Computed values

When BP (F-43m) with 6.25% of the P atoms replaced by Ge (2.7×10²¹ cm⁻³) (periodic array of neutral dopants, at the undoped r2SCAN lattice, no spin-orbit coupling) is calculated with DFT-r2SCAN (remark: not checked against measurements), the shift on doping of the lowest level into which the valence band edge splits is -1.308 eV, the spectral weight of the lowest level into which the valence band edge splits is 8 %, the shift on doping of the second-lowest level into which the valence band edge splits is 0.310 eV and the spectral weight of the second-lowest level into which the valence band edge splits is 90 %.

We ran r2SCAN on r2SCAN+rVV10 geometries on N-substituted 2H-MoS$_{2}$ (P63/mmc, 1.56% of S replaced, N_N = 5.8×10²⁰ cm⁻³) (bulk layered crystal, periodic array of neutral dopants, at the undoped r2SCAN+rVV10 lattice, no spin-orbit coupling) (remark: not checked against measurements) and found that its shift on doping of the lowest level into which the valence band edge splits is -0.592 eV, its spectral weight of the lowest level into which the valence band edge splits is 14 %, its shift on doping of the second-lowest level into which the valence band edge splits is 0.130 eV and its spectral weight of the second-lowest level into which the valence band edge splits is 84 %.

We ran HSE06 on r2SCAN geometries on substitutionally Zr-doped MgZnO$_{2}$ (Pmc21, 12.5% of Zn sites, 2.6×10²¹ cm⁻³) (ordered alloy, periodic array of neutral dopants, at the undoped r2SCAN lattice, no spin-orbit coupling) (remark: not checked against measurements; the host is distorted throughout the cell; the valence band edge is ill-defined) and found that its shift on doping of the lowest level into which the valence band edge splits is -0.508 eV, its spectral weight of the lowest level into which the valence band edge splits is 17 %, its shift on doping of the second-lowest level into which the valence band edge splits is -0.050 eV and its spectral weight of the second-lowest level into which the valence band edge splits is 43 %.

When diamond (Fd-3m) with Sn on 0.781% of the C sites (1.4×10²¹ cm⁻³) (periodic array of neutral dopants, at the undoped r2SCAN lattice, no spin-orbit coupling) is calculated with HSE06 on r2SCAN geometries (remark: not checked against measurements), the shift on doping of the lowest level into which the valence band edge splits is -0.580 eV, the spectral weight of the lowest level into which the valence band edge splits is 38 %, the shift on doping of the second-lowest level into which the valence band edge splits is 0.416 eV and the spectral weight of the second-lowest level into which the valence band edge splits is 59 %.

When zinc-doped AlP (F-43m) with a dopant concentration of 7.6×10²⁰ atoms/cm³ (3.12% of the aluminum replaced) (periodic array of neutral dopants, at the undoped r2SCAN lattice, no spin-orbit coupling) is calculated with HSE06 on r2SCAN geometries (remark: not checked against measurements), the shift on doping of the lowest level into which the valence band edge splits is -0.485 eV, the spectral weight of the lowest level into which the valence band edge splits is 8 %, the shift on doping of the second-lowest level into which the valence band edge splits is 0.142 eV and the spectral weight of the second-lowest level into which the valence band edge splits is 91 %.

When SiC (polytype 4H, P63mc) with 7.6×10²⁰ cm⁻³ of Mn impurities at 1.56% occupancy of the Si sublattice (periodic array of neutral dopants, site beside 4 C (quasi-cubic), at the undoped r2SCAN lattice, site symmetry 3m, no spin-orbit coupling) is calculated with TASK on r2SCAN geometries (remark: not checked against measurements; another form is close in energy, and other methods may prefer it), the shift on doping of the lowest level into which the valence band edge splits (majority spin) is -0.083 eV, the spectral weight of the lowest level into which the valence band edge splits (majority spin) is 86 %, the shift on doping of the second-lowest level into which the valence band edge splits (majority spin) is 1.267 eV and the spectral weight of the second-lowest level into which the valence band edge splits (majority spin) is 10 %.

We ran TASK on r2SCAN geometries on the 4H polytype of SiC (P6₃mc) with zinc substituted for 2.78% of its carbon atoms (1.3×10²¹ dopants per cm³) (periodic array of neutral dopants, site beside 4 Si (hexagonal), at the undoped r2SCAN lattice, site symmetry 3m, no spin-orbit coupling) (remark: not checked against measurements; another form is close in energy, and other methods may prefer it) and found that its shift on doping of the lowest level into which the valence band edge splits (majority spin) is -0.156 eV, its spectral weight of the lowest level into which the valence band edge splits (majority spin) is 81 %, its shift on doping of the second-lowest level into which the valence band edge splits (majority spin) is 2.187 eV and its spectral weight of the second-lowest level into which the valence band edge splits (majority spin) is 12 %.

We ran LAK on r2SCAN geometries on diamond (Fd-3m) with Ga on 0.781% of the C sites (1.4×10²¹ cm⁻³) (periodic array of neutral dopants, at the undoped r2SCAN lattice, no spin-orbit coupling) (remark: not checked against measurements; its carriers are neither clearly free nor bound; the valence band edge is ill-defined) and found that its shift on doping of the lowest level into which the valence band edge splits (minority spin) is -0.480 eV, its spectral weight of the lowest level into which the valence band edge splits (minority spin) is 51 %, its shift on doping of the second-lowest level into which the valence band edge splits (minority spin) is 0.662 eV and its spectral weight of the second-lowest level into which the valence band edge splits (minority spin) is 47 %.

We ran TASK on r2SCAN geometries on AlAs (F-43m) with Cd on 3.12% of the Al sites (6.8×10²⁰ cm⁻³) (periodic array of neutral dopants, at the undoped r2SCAN lattice, no spin-orbit coupling) (remark: not checked against measurements) and found that its shift on doping of the lowest level into which the valence band edge splits is -0.413 eV, its spectral weight of the lowest level into which the valence band edge splits is 17 %, its shift on doping of the second-lowest level into which the valence band edge splits is 0.157 eV and its spectral weight of the second-lowest level into which the valence band edge splits is 81 %.